Calculated properties

amorphous 3:1:1 indium-gallium-zinc oxide, Zn atom (bonded to 3 O; to 4 O without the defect; 2.29 Å from the defect) at an O vacancy holding one H (charge -1; as H on metal; the missing O was bonded to 2 In and 2 Zn; nearest metals Zn at 1.9 Å, In at 2.2 Å, In at 2.3 Å, Zn at 2.3 Å and Zn at 3.0 Å) / HSE06 on r2SCAN geometries (remark: such values missed their lab check; a learned potential made the glass; it may ionize in a larger cell; metals trap two of the electrons, and in HSE06 such forms are almost never as stable as charge +1) / QCC C_Q for Zn-67 45.0 MHz
A-type La2O3, V_{O}-Si_{La} pair, charge +2, 6-fold O site, C1 site symmetry slightly distorted from Cs / r²SCAN / ⟨d(Si–O)⟩ over 4 O neighbors of the defect Si 1.659 Å / net μ_spin 1 Bohr magnetons
reaction Ir(hfac)(CO)2* + O* → Ir(hfac)(CO)* + CO2* on Ir(211), hfac: hexafluoroacetylacetonate / RPBE//rev-vdW-DF2 (remark: this method puts whole depositions too far uphill) / reaction energy E_rxn, non-interacting separate adsorbates 0.50 eV
Ni(Me-amd)2 adsorbed on Al-terminated Ni2Al3(10-11), Me-amd: N,N'-dimethylacetamidinate / RPBE//rev-vdW-DF2 (remark: the same calculation in rev-vdW-DF2 missed its lab check; some starts fell apart, so it may be short-lived) / binding energy to the surface (negative if bound) -3.20 eV / E_f (vs. Ni(s), CH4(g), NH3(g), H2(g)) 8.89 eV
a single Co adatom on Al(111) with Ru in a quarter of its top layer / r2SCAN+rVV10 (remark: a lower site may have been missed; functionals disagree on its spin; the added element's arrangement is assumed) / distance to the closest Al atom at the transition state for the easiest surface hop 2.32 Å / height above the topmost atom of the clean surface at the saddle point of the lowest-barrier hop 1.59 Å / adatom spin moment magnitude (Hirshfeld) at the lowest-barrier hopping saddle point 1.95 Bohr magnetons
added fluorine atom in amorphous Ti42Si8N50, in one cell, at the most stable site, with nearby atoms Si 1.69, Ti 2.29, N 2.55 Å away / r²SCAN (remark: a most stable site has a host atom moved to another place, and a lower one may have been missed; a learned potential made the glass) / lowest of the three normal-mode frequencies of fluorine in a rigid host 198 cm-1 / F vibrational frequency (host atoms fixed, middle of three modes) 290 cm-1 / highest of the three local vibrational mode (LVM) frequencies of F in the frozen host 519 cm-1
Mo in Im-3m, pair of substitutional ruthenium (replacing molybdenum) and interstitial oxygen atoms, cell with 108 lattice sites, defect–defect distance 2.95 Å, 2 bridging host atoms, O 4-fold coordinated to Mo / r²SCAN / minimum O-Mo distance 1.96 Å
HfO2 in Pca21, Ti on Hf's site next to Y on Hf's site, charge 0, spin 1/2, about C1 symmetry, nucleus: Ti with 7 O at 1.88 to 2.29 Å, part of the defect, 2.15 Å from the atom with the most spin / r2SCAN on HSE06 geometries (remark: not checked against measurements; a lower, rearranged state exists; the electron may be partly the host's own; the sign means little, as η is near 1) / ⁴⁷Ti QCC 32.9 MHz
HCHO* → CH2* + O* on Ru(0001) with 3.1 nm⁻² of preadsorbed N,N'-dimethylacetamidinate, 1.59 nm² cell, Me-amd: N,N'-dimethylacetamidinate / optB88-vdW//rev-vdW-DF2 (remark: the same calculation in rev-vdW-DF2 missed its lab check on clean surfaces' barriers; the clean surface's cell may differ in width) / transition-state energy relative to that on the clean surface, both referenced to the gas phase 0.24 eV
Si vacancy with added 3 H near the interface of HfSiO4 on Si(001), 3.1 Å beneath the top (001) surface of Si in contact with HfSiO4, interface 1 / r²SCAN (remark: one site in one model; includes a wider rearrangement of the stack; the defect moves or rebonds away from this site; not checked against measurements) / defect passivation energy with chemical potentials set by H2 molecules (Fermi energy at Si midgap, negative if exothermic) -0.73 eV
MgO in Fm-3m, Pd on Mg's site, neutral, 2 unpaired electrons / HSE06 (partly with r2SCAN force constants) + T-matrix and Boltzmann transport (remark: the same calculation in r2SCAN missed its lab check; leaves out scattering by the defect's spin or reorientation) / lattice thermal conductivity at 300 K for a defect concentration of 1 × 10¹⁷ cm⁻³ 54.8 W/m·K / phonon thermal conductivity at 300 K and a defect density of 1 × 10¹⁸ cm⁻³ 54.6 W/m·K / phononic thermal conductivity at 300 K with 1 × 10¹⁹ defects per cubic centimetre 52.4 W/m·K / lattice thermal conductivity at 300 K for a defect concentration of 1 × 10²⁰ cm⁻³ 42.0 W/m·K / phonon thermal conductivity at 300 K and a defect density of 1 × 10²¹ cm⁻³ 20.5 W/m·K
reaction of F⁻ with SiH3-SiH3 in water breaking the Si-Si bond (cluster model of Si), 1 M etchant, 6 more waters treated explicitly, direct channel with no intermediate adduct, distinct from the lowest-lying path found / LC-ωPBE-D3(BJ)/SMD//B3LYP-D4 (remark: this method missed its lab check; rough, as a constrained structure stands in for a saddle) / effective activation Gibbs energy at 25 °C (maximum rise above the lowest preceding minimum, reactants included) 116.0 kJ/mol
bare Co(0001), ordered monolayer of the phosphonic acid C10H6F17O3P (R-PO(OH)2 → RPO3H* + ½ H2, R = 1H,1H,2H,2H-perfluorodecyl), 2.72 molecules per nm², 1 per cell / BEEF-vdW on rev-vdW-DF2 geometries (remark: not checked against measurements; uncertain by about 0.2 μB) / change in spin moment of the ferromagnetic slab upon adsorption 0.1 μB per molecule
gaseous GeCl3(OEt), name: trichloro(ethoxy)germane / G0W0@ωB97X-D3(BJ)//ωB97X-D3(BJ) / vertical ionization energy from occupied level 13 (counted from the HOMO, degenerate levels as one) 18.6 eV
Ir in place of one Si atom 0.6 Å below the Si-terminated hexagonal MoSi2(10-11) surface / r2SCAN+rVV10 on rescaled rev-vdW-DF2 geometries (remark: the same calculation in rev-vdW-DF2 missed its lab check on pure metals) / substitutional formation energy E_form (Ir supplied by solid iridium, Si removed to solid silicon) 1.09 eV / ΔE_seg (this site minus the equivalent site at 4.5 Å depth) -0.84 eV
polar orthorhombic (Pca21) ZrO2 with Tb on 6.25% of the cation sites and compensating vacancies on 1.56% of the O sites, zero external stress, single Zr30Tb2O63 SQS cell, concerted ferroelectric switching by O migration across the cation layers via Pbcm / r²SCAN (remark: the same calculation in r2SCAN+rVV10 missed its lab check; real films switch at far lower fields) / intrinsic switching field from the maximum slope of the energy path, forward 16.1 MV/cm / Ec (intrinsic, max. path slope, backward) 14.8 MV/cm
intermediate of the gas-phase protolysis IrCl(CO)3 + CH3CH(CH3)OH → Ir(CH3CH(CH3)O)(CO)3 + HCl, singlet, whose only reacting bonds are the old H-O and the new Ir-O, off the path / r2SCAN-D4//ωB97X-D3(BJ) (remark: not checked against measurements) / enthalpy change from the free reactants at 298 K 25.3 kJ/mol
zinc-blende GaP, V_{P}, net magnetization 1 μB (q = +2), 0 μB (q = +1) / r²SCAN (remark: one charge is never the lowest (negative U); one charge would lose its carrier to a band) / generalized coordinate change ΔQ, charge states +2/+1 6.56 amu^½ Å / ΔR_max between charge states +2 and +1 0.51 Å
a-GaZnO (Ga:Zn = 2:1), O atom (of a hydroxyl; neighbours Ga at 1.89 Å (which has 4 O), Zn at 2.07 Å (4 O); H at 0.968 Å; 0.97 Å from the defect) at interstitial H (charge -1; as a hydroxyl; nearest metals Ga at 2.4 Å, Zn at 2.6 Å, Zn at 2.7 Å, Zn at 3.1 Å and Ga at 3.2 Å) / r²SCAN (remark: such values missed their lab check; a learned potential made the glass; metals trap two of the electrons) / ¹⁷O quadrupole coupling constant (C_Q) -6.94 MHz / EFG asymmetry parameter η 0.74
interstitial H atom near the interface of a HfO2 layer on Si(001), 0.5 Å into the Si from interface 2, the lower (001) face of Si against HfO2, bonded to 1 O at charge +1, bonded to 2 Hf at charge -1 / r²SCAN (remark: one site in one model; shallow levels aren't counted; its depth differs with its charge) / stable charge state q for EF = EV (Si) 1 e / defect charge state with the Fermi level at the Si conduction band edge -1 e
amorphous 3:1:2 indium-gallium-zinc oxide, Zn atom (bonded to 4 O and 1 H; to 4 O without the defect; 1.79 Å from the defect) at interstitial H (charge -1; as H on metal; nearest metals Zn at 1.6 Å, Zn at 1.8 Å, Zn at 3.0 Å, Zn at 3.6 Å and Ga at 3.7 Å) / r²SCAN (remark: not checked against measurements; a learned potential made the glass; usually not the lowest form at this charge; includes a lasting rearrangement of the glass; without the cell's charged background, about 0.2 eV higher per unit of positive charge; with the core hole its sign may differ) / initial-state zinc 1s core-electron binding energy minus its mean value in the film without defects 0.22 eV / Zn 1s binding energy shift without final-state effects, relative to the same atom in the absence of the defect 0.07 eV
NbN in P-6m2, Ge impurity, chemical-potential range limited by precipitation of the pure elements or by vacancies forming spontaneously, without other compounds as competing phases / PBEsol on r2SCAN geometries (remark: not checked against measurements) / activation energy for interstitial diffusion at equilibrium under Nb-rich conditions, referenced to the most stable site 8.06 eV / activation energy for interstitial diffusion at equilibrium under N-rich conditions, referenced to the most stable site 10.09 eV
CuAu-ordered Ga0.5Al0.5As, P_{Al}, atomically ordered alloy / DD-RSH-CAM (remark: a charge may not be stable) / lowest stable charge state q -1 e
hydrogenated amorphous carbon (a-C:H) with 36% H (modelled as C96H54), reaction C=C + NH3 → C(NH2)-CH of one molecule with one C=C bond, at one 1.32 Å bond picked as typical, with the attacked C bonded to 3 C, and the double bond's other C to 3 C at angles of 116° and 126° to the bond / r2SCAN on r2SCAN+rVV10 geometries (remark: the same calculation in r2SCAN+rVV10 missed its lab check on reaction energies; the glass is a bond-switching model) / net reaction energy E_rxn (reference: molecule in vacuum and empty glass matrix, negative values favorable) 1.56 eV